First-principles data

Compound, Space group, Theory, Remark, Energy relative to the composition-weighted average of Na2PdZnO4 and Li2PdZnO4 in their P2/m forms [meV per atom]
NaLiPdZnO4, P2/m, HSEsol, doubtful: the cell and its end members may not have kept one structure, 54.91